Relaxed structures from a DFT study of Al on Ga's site near the interface of amorphous Al2O3 on amorphous InGa3Zn2O8

They can include metastable forms and reference structures, such as a clean host or a free molecule. Learned potentials proposed many of the starting structures, and made any amorphous part.

A periodic cell (Al52Ga30In10O158Zn20), relaxed in r2SCAN:
270
Lattice="11 0 0 0 11 0 0 0 25.3497" pbc="T T T"
Ga 8.349 3.916 0.212
O 7.852 9.374 0.231
O 0.27 9.908 0.286
In 2.493 3.906 0.431
Zn 7.553 0.321 0.703
Zn 3.57 0.7 0.676
O 5.614 7.207 0.766
Ga 5.529 5.232 0.936
Ga 9.576 9.089 0.931
Ga 3.418 7.347 0.984
O 3.674 5.478 1.144
O 5.771 3.19 1.189
O 8.94 5.473 1.157
In 10.975 6.191 1.244
O 1.502 7.732 1.188
O 8.963 2.837 1.597
O 2.972 2.305 1.69
Zn 10.914 2.867 1.704
O 3.286 10.134 1.742
O 0.356 0.986 1.754
Zn 1.441 9.71 1.898
O 8.998 10.553 2.138
O 6.291 0.36 2.192
O 0.77 4.469 2.341
O 9.889 7.808 2.349
Ga 6.065 2.11 2.603
O 6.03 5.502 2.768
Zn 8.32 6.44 2.762
O 3.927 7.839 2.755
O 7.27 8.021 3.092
Ga 10.314 0.361 3.165
Zn 8.682 3.748 3.233
Ga 5.632 7.294 3.238
Ga 2.847 2.017 3.473
Ga 3.866 9.884 3.454
In 7.317 10.03 3.488
O 0.42 9.84 3.635
O 7.316 2.486 3.919
O 4.678 2.562 3.857
Zn 4.813 4.599 3.906
O 0.988 6.729 3.883
Ga 10.749 8.077 3.98
Ga 1.288 4.827 4.084
O 2.886 0.355 4.166
O 10.081 1.864 4.264
O 8.771 5.284 4.295
Zn 2.843 7.131 4.303
O 5.441 9.785 4.4
O 1.776 2.957 4.596
O 3.14 5.207 4.661
O 8.734 10.687 4.923
O 2.984 8.905 5.035
O 5.185 7.217 5.1
Ga 8.394 1.553 5.163
Zn 1.644 10.33 5.184
Ga 5.572 2.487 5.529
O 5.99 4.292 5.615
O 10.14 8.033 5.689
Zn 10.806 2.915 5.847
O 0.6 4.738 5.858
Ga 4.647 8.828 5.948
O 6.725 1.148 6.025
In 7.916 5.022 6.219
O 8.833 2.907 6.448
Zn 4.925 5.888 6.403
In 2.53 3.869 6.515
O 4.142 2.432 6.721
Zn 10.879 6.379 6.663
In 9.287 9.621 6.73
O 0.758 10.257 6.846
O 4.619 10.424 6.982
O 7.262 9.217 7.298
Ga 6.396 10.817 7.264
O 1.054 2.48 7.444
O 9.287 5.79 7.499
O 6.439 6.062 7.642
O 1.412 7.089 7.649
O 3.765 5.078 7.716
O 4.332 8.041 7.767
Zn 1.597 0.633 7.886
O 9.141 0.361 7.976
Ga 0.996 8.784 8.027
Ga 4.571 1.914 8.423
In 8.186 2.233 8.424
O 6.259 1.15 8.61
Zn 3.055 6.684 8.718
O 10.219 8.983 8.666
Ga 3.991 9.756 8.672
In 6.334 7.828 8.829
O 3.303 0.71 8.906
Ga 5.564 4.821 8.907
O 7.248 4.011 9.017
Ga 0.471 2.757 9.221
O 2.217 9.467 9.199
Zn 8.925 5.185 9.265
O 9.757 3.274 9.51
O 0.475 0.895 9.73
O 4.617 3.275 9.655
O 5.562 9.657 9.707
Ga 9.828 10.92 9.695
O 1.714 3.986 9.81
O 4.946 6.269 9.908
O 7.926 7.407 10.133
Ga 9.661 7.995 10.171
Zn 6.518 0.245 10.424
O 8.37 1.002 10.414
O 10.252 6.28 10.37
Zn 2.343 0.132 10.568
O 2.394 6.897 10.728
Ga 3.182 3.332 10.797
O 10.011 9.618 11.117
In 0.899 5.393 11.2
O 2.491 1.817 11.554
In 9.119 2.626 11.601
O 3.237 9.824 11.646
Ga 4.346 6.366 11.69
Zn 7.805 6.271 11.805
O 5.532 0.874 11.955
O 10.995 3.496 12.043
O 3.498 4.669 12.028
Ga 2.325 8.303 11.981
O 8.078 4.385 12.093
O 6.004 6.971 12.276
Zn 4.769 10.185 12.618
O 10.202 1.032 12.695
Ga 1.001 1.672 12.659
Ga 10.678 10.036 12.849
O 0.733 8.37 12.957
O 3.549 7.436 13.069
Ga 6.113 1.844 13.345
O 0.656 5.66 13.256
O 1.31 10.905 13.417
O 8.373 7.23 13.499
O 7.975 2.11 13.631
O 5.858 3.615 13.585
Ga 6.707 7.993 13.653
Al 7.706 4.038 13.806
Al 0.111 4.095 13.833
Zn 3.998 4.104 13.778
O 6.296 9.851 13.773
O 1.316 2.79 14.012
Al 0.666 7.103 14.22
O 9.598 10.096 14.355
O 9.458 4.147 14.501
Ga 9.315 1 14.6
O 7.256 5.376 14.918
Al 3.671 7.474 14.892
O 3.288 9.356 15.021
Al 1.857 10.464 15.047
O 5.428 1.314 15.054
O 4.082 5.648 15.054
O 5.661 7.533 15.146
Al 8.706 6.5 15.272
O 2.009 6.817 15.269
O 10.327 7.307 15.286
Al 6.372 10.805 15.312
O 3.206 3.396 15.522
Al 5.706 5.725 15.746
O 10.454 1.973 15.795
Al 1.421 2.502 15.779
O 0.735 4.305 15.796
Al 2.431 5.129 15.843
Al 9.849 8.972 15.775
O 7.955 0.36 15.888
O 2.211 0.922 15.95
O 8.185 8.21 15.995
O 0.561 9.656 16.009
Al 4.716 2.658 16.158
Al 9.791 3.679 16.323
O 5.668 9.766 16.509
O 5.71 4.068 16.583
Al 6.568 8.181 16.742
Al 3.978 9.387 16.691
O 8.973 5.28 16.811
O 8.103 2.907 16.871
O 3.93 7.663 16.935
O 6.561 6.369 17.242
Al 7.342 4.486 17.265
Al 7.964 1.256 17.442
O 4.284 1.858 17.626
O 2.541 5.299 17.585
O 2.833 10.193 17.632
O 1.539 2.571 17.717
Al 1.056 9.626 17.748
Al 2.651 1.003 17.892
Al 2.82 6.978 18.124
O 10.34 3.517 18.155
O 1.384 7.971 18.223
O 10.212 9.149 18.198
O 6.549 0.64 18.306
Al 1.199 4.345 18.368
O 9.366 0.862 18.459
Al 10.925 1.843 18.523
O 6.889 8.556 18.453
O 0.9 0.244 18.558
O 0.152 5.751 18.644
Al 9.478 5.088 18.942
Al 7.276 6.837 18.919
O 7.56 4.776 19.032
Al 10.747 7.473 18.97
O 9.01 6.878 19.115
Al 5.134 1.564 19.194
Al 6.407 10.082 19.358
Al 9.478 10.301 19.359
O 4.755 9.363 19.633
O 3.382 0.947 19.672
O 3.498 6.798 19.727
O 5.982 2.916 20.114
O 1.951 4.231 20.055
O 6.005 6.446 20.096
O 0.506 1.935 20.227
O 7.977 10.116 20.227
Al 1.033 0.183 20.46
Al 6.198 4.702 20.494
O 5.72 0.475 20.603
Al 4.943 7.838 20.611
O 2.132 9.753 20.591
O 9.817 4.701 20.671
O 0.199 7.535 20.694
Al 3.813 10.483 20.666
Al 2.988 5.504 20.795
O 10.463 10.4 20.787
Al 1.363 3.035 21.246
O 4.416 4.627 21.39
Al 6.6 1.819 21.463
Al 0.069 5.847 21.512
Al 1.757 8.162 21.523
O 6.278 8.588 21.615
O 1.833 6.256 21.89
O 3.632 8.18 21.867
Al 7.647 9.569 21.883
O 8.287 2.343 21.958
O 7.23 4.88 22.016
Al 8.911 4.199 22.133
O 1.065 0.441 22.263
O 2.748 2.462 22.255
O 0.467 3.985 22.39
O 3.962 10.921 22.484
Al 10.676 10.207 22.587
Al 4.183 3.417 22.664
O 9.145 9.071 22.713
O 7.144 0.105 22.838
O 5.669 2.468 22.838
O 9.835 6.044 22.775
Al 2.541 0.836 23.04
O 0.869 8.856 23.038
Al 8.487 1.358 23.448
Al 6.629 5.781 23.429
O 5.052 6.397 23.48
Al 9.301 7.49 23.546
Al 4.266 7.922 23.465
Al 5.424 10.805 23.525
O 9.996 0.487 23.88
O 9.294 3.766 23.929
O 7.629 7.124 24.038
Al 0.062 3.981 24.065
O 5.432 9.148 24.153
O 4.081 3.502 24.429
O 2.939 8.037 24.628
O 2.131 0.57 24.698
Al 5.735 2.597 24.758
O 6.684 4.594 24.817
Al 1.109 8.41 24.777
O 5.142 0.871 24.9
O 7.556 1.915 24.861
O 0.951 5.177 24.998
O 10.318 7.716 24.994
O 0.534 2.613 25.09
Al 6.632 8.205 25.07
Al 0.423 0.766 25.233

A periodic cell (Al105Ga59In20O316Zn40), relaxed in HSE06:
540
Lattice="11 11 0 -11 11 0 0 0 25.3497" pbc="T T T"
Ga -2.632 3.943 0.225
O -3.142 9.363 0.215
O 7.867 9.352 0.239
Ga -2.629 14.961 0.206
O 0.27 9.904 0.264
O 0.281 20.899 0.301
In 2.53 3.894 0.415
In 2.524 14.902 0.388
O -5.391 7.197 0.707
O 5.615 7.197 0.72
Zn -3.479 11.304 0.689
Zn 7.539 11.291 0.707
Zn -7.41 11.687 0.683
Zn 3.558 11.7 0.665
Ga -1.421 9.085 0.913
Ga -5.459 16.238 0.938
Ga 5.54 16.238 0.935
Ga -1.416 20.081 0.946
Ga 3.44 7.339 0.966
Ga 3.448 18.333 0.975
O -2.044 5.495 1.141
O 3.685 5.473 1.111
O -2.058 16.511 1.148
O 3.685 16.464 1.115
In -0.016 6.191 1.224
O 1.512 7.721 1.158
O -5.209 14.193 1.187
O 5.781 14.178 1.193
In -0.023 17.196 1.245
O 1.519 18.715 1.185
O -2.028 2.864 1.603
O -2.015 13.883 1.579
Zn -0.062 13.891 1.649
O 0.345 0.995 1.75
Zn -0.076 2.879 1.671
O 3.278 10.143 1.747
O 0.332 12 1.714
O -8.019 13.307 1.691
O 2.947 13.32 1.674
O -7.721 10.139 1.771
Zn -9.557 9.681 1.914
Zn 1.439 9.695 1.867
O -2.017 10.543 2.128
O 8.996 10.535 2.165
O 6.298 11.347 2.207
O -4.706 11.378 2.204
O 0.749 4.483 2.337
O -1.113 7.803 2.318
O 0.716 15.5 2.373
O -1.101 18.809 2.364
Ga -4.933 13.126 2.615
Ga 6.065 13.095 2.608
O -7.056 7.821 2.739
O 3.93 7.833 2.739
O -4.993 5.516 2.764
Zn -2.681 6.424 2.763
O -5.002 16.522 2.775
Zn -2.683 17.444 2.776
O -3.738 8.014 3.081
O 7.253 8.02 3.104
Ga -0.706 11.388 3.118
Ga 10.313 11.375 3.155
Zn -2.3 14.728 3.246
Zn -2.32 3.683 3.281
Ga -5.37 7.297 3.285
Ga 5.617 7.304 3.284
Ga -7.14 9.908 3.475
Ga 3.859 9.897 3.453
In -3.695 10.019 3.466
In 7.308 10.019 3.505
Ga -8.148 13.026 3.478
Ga 2.837 13.038 3.461
O 0.386 9.848 3.577
O 0.407 20.852 3.647
O 4.669 13.55 3.848
O 0.967 6.738 3.877
Ga -0.269 8.087 3.948
O 7.296 13.435 3.946
O -3.686 13.496 3.924
O -6.32 13.576 3.867
Zn -6.196 15.617 3.938
Zn 4.797 15.583 3.891
O 0.971 17.755 3.93
Ga -0.272 19.097 4.009
Ga 1.277 4.827 4.071
O 2.881 11.376 4.145
Ga 1.272 15.849 4.097
O -8.117 11.372 4.183
O -0.964 1.831 4.296
O -2.289 5.252 4.299
Zn 2.822 7.141 4.286
O -0.956 12.846 4.268
O -2.273 16.272 4.308
Zn 2.838 18.143 4.274
O -5.558 9.763 4.383
O 5.425 9.76 4.393
O 1.778 2.968 4.585
O 1.771 13.975 4.588
O 3.113 5.219 4.662
O 3.129 16.218 4.655
O -2.344 10.693 4.93
O -8.007 8.916 5.014
O 2.958 8.925 5.01
O 8.658 10.662 4.985
O -5.826 7.216 5.123
O 5.142 7.216 5.124
Zn 1.602 10.348 5.101
Zn -9.359 10.323 5.198
Ga -2.653 12.548 5.177
Ga 8.348 12.515 5.219
Ga 5.527 13.462 5.54
O -0.923 8.037 5.634
Ga -5.478 13.499 5.56
O 5.943 15.266 5.6
O -5.043 15.302 5.652
O -0.908 19.056 5.707
O 0.549 4.713 5.817
Zn -0.253 2.913 5.877
Ga -6.35 8.838 5.946
Zn -0.243 13.926 5.851
O 0.575 15.736 5.861
Ga 4.605 8.836 5.957
O -4.324 12.172 6.053
O 6.678 12.155 6.107
In -3.151 4.978 6.209
In -3.126 16.005 6.222
Zn 4.852 16.857 6.392
O -2.216 2.876 6.489
In 2.482 3.894 6.51
Zn 4.882 5.921 6.47
O -2.2 13.876 6.479
In 2.488 14.86 6.516
Zn -0.209 6.349 6.586
In -1.817 9.606 6.69
O 0.612 10.298 6.705
O 4.1 13.443 6.727
O -6.907 13.463 6.74
Zn -0.168 17.383 6.671
In 9.215 9.606 6.783
O -10.25 10.261 6.862
O -6.408 10.43 6.975
O 4.578 10.426 6.979
O -3.842 9.198 7.219
O 7.209 9.212 7.342
Ga -4.637 10.839 7.304
Ga 6.339 10.809 7.349
O 1.009 13.477 7.442
O 1.016 2.512 7.466
O -1.774 5.746 7.468
O 1.363 7.062 7.509
O -1.762 16.754 7.491
O -4.641 6.008 7.632
O 3.681 5.097 7.736
O 3.679 16.088 7.719
O -4.614 17.073 7.712
O 1.333 18.114 7.679
O -6.723 8.044 7.76
O 4.284 8.037 7.769
Ga 0.901 8.758 7.79
Zn 1.546 11.604 7.768
Zn -9.459 11.655 7.903
O 9.077 11.343 8.043
O -2.066 11.287 8.054
Ga 0.943 19.809 8.066
Ga -6.487 12.946 8.441
Ga 4.502 12.905 8.432
O -0.839 8.878 8.495
In 8.105 13.188 8.479
In -2.872 13.252 8.47
O -4.799 12.184 8.636
Zn 2.932 6.701 8.719
In -4.756 7.823 8.743
Ga -7.047 9.77 8.652
Ga 3.913 9.761 8.656
O 6.179 12.139 8.686
Zn 2.975 17.686 8.734
O -0.83 20.002 8.711
In 6.273 7.848 8.88
O 2.092 9.519 8.91
O -7.734 11.715 8.898
O 3.202 11.73 8.871
Ga 5.505 15.815 8.921
O -3.822 3.974 9.035
Ga -5.488 15.855 8.969
O -3.807 15.021 9.056
Ga 0.422 2.752 9.242
Zn -2.156 5.111 9.22
O -8.801 9.463 9.216
Ga 0.428 13.749 9.213
Zn -2.12 16.176 9.273
O -1.303 3.223 9.546
O -1.28 14.262 9.522
O -5.453 9.68 9.649
O 4.54 14.283 9.637
O 0.434 0.895 9.732
O 5.49 9.687 9.663
O 0.321 11.879 9.681
O -6.458 14.309 9.664
Ga -1.331 10.941 9.756
Ga 9.78 10.922 9.768
O 1.669 14.953 9.847
O 1.626 3.993 9.874
O -6.078 6.276 9.938
Ga -1.454 7.911 9.925
O 4.866 6.305 9.965
O -3.172 7.314 9.955
O -3.143 18.494 10.214
Ga -1.398 19.034 10.231
O -0.907 6.232 10.402
Zn 1.994 11.049 10.358
O -0.838 17.302 10.378
Zn -4.565 11.276 10.45
O -2.687 12.046 10.514
O 8.285 11.966 10.49
Zn -8.661 11.131 10.57
Zn 6.362 11.213 10.568
O 2.149 6.911 10.683
O 2.303 17.869 10.727
Ga 3.123 3.38 10.828
Ga 3.136 14.31 10.822
O -1.197 9.487 10.991
In 0.761 5.391 11.236
In 0.804 16.405 11.181
O -0.93 20.623 11.188
O 2.99 9.782 11.363
O 2.474 12.731 11.517
In -1.878 2.572 11.639
O -8.525 12.826 11.553
Zn -3.13 6.287 11.689
O -7.779 9.819 11.662
In -1.821 13.628 11.681
Ga 4.44 17.31 11.733
Ga 4.357 6.398 11.764
Zn -3.22 17.281 11.88
Ga 2.179 8.293 11.95
O -5.502 11.898 12.009
O -0.006 14.579 12.041
O 3.623 15.608 12.044
Ga 2.338 19.27 11.96
O -0.028 3.465 12.106
O -2.812 4.423 12.13
O 3.506 4.695 12.057
O 5.365 11.98 12.077
O -2.898 15.386 12.133
O -4.894 6.824 12.387
O 5.985 6.959 12.381
Zn 3.717 11.109 12.556
O -0.731 0.943 12.651
Ga 1.022 1.652 12.685
Zn -6.321 10.264 12.721
Ga -1.154 9.127 12.845
O -0.7 12.08 12.81
Ga 1.091 12.525 12.795
Al -0.242 21.058 12.852
O -7.371 7.442 13.027
O 3.425 7.45 13.044
O -2.513 7.862 12.954
O 0.588 8.322 13.01
O 0.764 19.414 12.982
O 0.578 5.634 13.31
O 0.733 16.669 13.254
Ga 6.205 12.815 13.44
Ga -4.836 12.854 13.371
O -9.685 10.879 13.45
O 1.983 11.048 13.516
Ga -4.246 8.075 13.59
O 8.059 13.048 13.6
O -2.983 13.1 13.645
O -5.093 14.619 13.622
O -2.649 18.232 13.553
Ga 6.718 8.122 13.653
O 6.018 14.623 13.721
Al -3.183 4.097 13.825
Zn 4.062 4.118 13.785
O -4.711 9.904 13.79
O 6.548 9.93 13.826
Al -3.244 15.029 13.842
Al 0.162 15.1 13.807
Zn 4.131 15.108 13.797
Al 0.115 4.047 13.892
O 1.333 2.76 14.045
O 1.37 13.807 14.015
Al 0.736 18.105 14.211
Al 0.652 7.057 14.294
O 9.718 10.068 14.301
O -1.351 10.041 14.431
O -1.475 15.137 14.519
O -1.517 4.008 14.602
Ga 9.361 11.932 14.612
Ga -1.567 11.977 14.569
O -3.52 5.623 14.788
Al -7.25 7.472 14.867
Al 3.689 7.481 14.879
O -7.674 9.349 15.012
O -3.685 16.334 14.996
O 4.11 5.665 15.05
O -5.242 7.577 15.118
O 3.373 9.298 15.116
Al -9.132 10.444 15.074
O -5.525 12.338 15.082
O 5.517 12.312 15.132
O 4.207 16.671 15.051
O 5.703 7.545 15.165
Al 2.021 10.47 15.156
O 2.102 17.807 15.242
O 2.022 6.795 15.301
O -0.718 7.293 15.348
Al -4.579 10.841 15.337
Al 6.455 10.767 15.338
Al -2.259 17.507 15.275
O -0.616 18.28 15.254
O 3.246 3.397 15.532
O 3.309 14.412 15.515
Al -5.128 5.749 15.658
Al -1.094 19.947 15.69
O -0.496 1.892 15.841
Al 1.477 2.479 15.806
O 0.772 4.271 15.838
Al 5.739 5.757 15.758
Al -2.266 6.498 15.774
O -0.472 12.967 15.822
Al 1.468 13.521 15.798
O 0.829 15.309 15.829
Al 2.52 16.128 15.844
Al 2.477 5.11 15.866
Al -1.076 9.015 15.949
O 8.044 11.328 15.929
O -2.981 11.37 15.883
O 0.664 9.664 16.017
O -8.74 11.9 15.964
O 2.283 11.961 16.046
O -2.716 19.207 16.041
O 0.584 20.635 16.05
O -2.778 8.234 16.075
Al -6.24 13.678 16.183
Al 4.804 13.668 16.174
Al -1.158 14.675 16.33
Al -1.17 3.551 16.382
O -5.303 9.793 16.515
O 5.851 15.093 16.501
O 5.746 9.749 16.56
O -5.273 15.097 16.61
Al -6.989 9.394 16.681
Al -4.443 8.208 16.756
Al 6.66 8.18 16.759
Al 4.077 9.321 16.767
O -1.951 16.282 16.834
O -1.993 5.164 16.941
O -6.966 7.67 16.939
O -2.857 13.92 16.863
O 3.981 7.607 16.997
O 8.146 13.839 16.975
O -4.287 6.365 17.188
Al -3.608 15.515 17.23
O -4.37 17.38 17.246
Al -3.637 4.376 17.391
Al -2.987 12.271 17.432
Al 8.025 12.176 17.493
O 2.571 5.275 17.609
O -8.137 10.173 17.633
O 2.911 10.195 17.632
O -6.673 12.851 17.635
O 2.618 16.306 17.586
O 1.588 2.545 17.738
O 4.366 12.928 17.67
Al 1.159 9.632 17.75
O 1.599 13.587 17.751
Al 1.086 20.601 17.79
Al -8.299 11.981 17.911
Al 2.729 12.028 17.904
O -0.784 9.143 18.072
Al 2.9 17.981 18.121
O -0.605 3.471 18.198
Al 2.848 6.948 18.151
O 1.414 7.969 18.236
O -0.612 14.513 18.155
O 1.454 18.943 18.228
O -4.395 11.637 18.305
O 6.596 11.604 18.347
O -0.693 20.129 18.315
Al 1.23 4.313 18.372
O -1.578 11.864 18.435
Al 1.254 15.353 18.353
O -4.123 8.53 18.47
O 6.95 8.537 18.485
O 9.427 11.821 18.507
Al -0.015 12.846 18.509
Al -0.016 1.799 18.553
O 0.178 5.731 18.615
O -10.039 11.228 18.594
O 0.944 11.229 18.557
O 0.205 16.742 18.663
Al -3.695 6.833 18.937
Al -1.476 16.082 18.93
Al -3.672 17.815 18.933
Al -1.477 5.063 18.963
Al -0.205 7.446 18.961
O -3.408 15.777 19.021
Al -0.198 18.457 18.996
O -3.42 4.769 19.098
O -1.951 6.87 19.066
O -1.938 17.861 19.135
Al -5.814 12.549 19.193
Al 5.194 12.54 19.22
Al -1.473 10.302 19.308
Al 6.452 10.044 19.396
Al -4.563 10.077 19.38
Al 9.529 10.271 19.416
O 4.786 9.346 19.625
O -6.225 9.368 19.633
O -7.556 11.93 19.675
O 3.444 11.927 19.666
O 3.557 17.79 19.733
O 3.512 6.787 19.757
O 1.957 4.235 20.074
O -4.962 6.432 20.104
O 6.032 6.433 20.095
O -4.982 13.908 20.116
O 6.034 13.896 20.139
O 1.994 15.233 20.054
O -2.962 10.102 20.19
O 0.551 12.92 20.221
O 0.553 1.917 20.254
O 8.021 10.113 20.259
Al 1.068 11.168 20.445
Al -9.941 11.169 20.497
Al -4.764 15.691 20.479
Al 6.215 15.689 20.539
Al -6.023 7.84 20.607
Al 4.977 7.824 20.612
O -8.845 9.746 20.611
O 2.168 9.742 20.579
O -5.214 11.467 20.602
O 5.757 11.454 20.631
O -1.154 4.703 20.683
O 0.237 7.506 20.678
O -0.488 10.352 20.739
Al -7.168 10.466 20.672
Al 3.851 10.46 20.668
O -1.151 15.691 20.672
O 0.243 18.519 20.717
Al 3.014 5.491 20.818
Al 3.028 16.501 20.797
O -0.506 21.404 20.842
Al 1.394 14.036 21.231
Al 1.39 3.03 21.263
O 4.438 4.603 21.39
O 4.449 15.602 21.391
Al 0.108 5.831 21.529
Al 1.794 8.151 21.515
Al -4.362 12.821 21.46
Al 6.646 12.795 21.485
Al 0.111 16.829 21.513
Al 1.785 19.153 21.541
O -4.673 8.61 21.561
O 6.309 8.599 21.592
O 1.862 6.254 21.908
O -7.335 8.193 21.864
O 3.662 8.191 21.862
Al -3.31 9.582 21.855
Al 7.676 9.566 21.905
O 1.88 17.25 21.895
O -3.741 4.871 22.039
O -2.683 13.343 21.958
O 8.322 13.342 21.983
O -3.746 15.873 22.011
Al -2.066 15.2 22.125
Al -2.057 4.205 22.153
O 1.081 11.417 22.243
O 2.768 13.444 22.244
O -9.903 11.43 22.295
O -8.232 13.457 22.27
O 0.483 3.984 22.396
O 0.51 14.989 22.382
O -7.007 10.932 22.477
O 3.979 10.915 22.482
Al -0.298 10.189 22.558
Al -0.296 21.2 22.623
O -1.825 9.064 22.686
Al -6.782 14.395 22.659
Al 4.211 14.382 22.653
O -1.83 20.065 22.736
O -1.145 6.037 22.769
O -3.817 11.099 22.825
O 7.173 11.105 22.848
O -5.303 13.442 22.838
O 5.696 13.44 22.846
O -1.122 17.035 22.78
O 0.89 8.842 23.019
Al 2.55 11.819 23.023
Al -8.428 11.831 23.055
O 0.893 19.845 23.057
Al -4.353 5.776 23.439
O -5.921 6.406 23.434
O 5.079 6.409 23.437
Al -2.491 12.358 23.445
Al -4.353 16.777 23.418
Al -1.679 7.488 23.53
Al -6.717 7.922 23.465
Al 4.292 7.93 23.46
Al -5.541 10.814 23.504
Al 5.443 10.814 23.517
Al 8.513 12.357 23.47
Al -1.667 18.478 23.549
O -0.983 11.48 23.849
O -1.683 3.768 23.947
O 10.018 11.481 23.898
O -1.688 14.772 23.923
O -3.349 7.124 24.017
Al 0.078 14.987 24.048
O -3.346 18.117 24.019
Al 0.084 3.965 24.071
O -5.542 9.151 24.119
O 5.466 9.152 24.133
O -6.889 14.482 24.421
O 4.106 14.486 24.412
O 2.962 8.044 24.62
O 2.961 19.033 24.633
O -8.845 11.557 24.708
O 2.132 11.56 24.677
O -4.302 4.598 24.832
Al 1.123 8.406 24.761
Al -5.235 13.584 24.761
Al 5.757 13.579 24.767
O -4.301 15.601 24.816
Al 1.127 19.402 24.792
O -5.83 11.855 24.899
O 5.15 11.86 24.904
O -3.426 12.899 24.853
O 7.57 12.896 24.872
O 0.974 5.148 25.007
O -0.663 7.716 24.972
Al -4.356 8.198 25.042
O 0.96 16.154 25.018
O -0.662 18.712 25.003
O 0.562 2.597 25.08
Al 6.652 8.191 25.051
O 0.552 13.608 25.053
Al 0.445 0.755 25.239
Al 0.423 11.763 25.201
